hexagonal BiCo3C9O9 in P63mc, #186 (scheme: MBD-FI, parts: molecules) was studied in HSE06+TS (on r2SCAN+rVV10's structures), where its HSE06+TS lattice energy equals 126.8 kJ mol⁻¹.